Computed values

Calculations on S/Rh(111) with 5.4 S atoms nm⁻² adsorbed on the originally clean surface (lateral cell area of 0.75 nm²) with rev-vdW-DF2//r²SCAN+rVV10 (remark: r2SCAN+rVV10 missed its lab check on level shifts; r2SCAN+rVV10's magnetism here may be an artefact) yield a WF of 5.33 eV and a Φ(modified) − Φ(unmodified) of -0.11 eV.

With rev-vdW-DF2, we obtain for an Al(CH3) adlayer on the Al/Cu-terminated (101) surface of θ-CuAl2 (simulation cell of 1.41 nm² in the surface plane) (remark: lies above a mixture of thinner and denser layers in rev-vdW-DF2) a work function of the adsorbate-covered surface at 2.8 per nm² of 4.48 eV and an average Bader charge per adsorbate at a coverage of 2.8 nm⁻² of 0.44 e.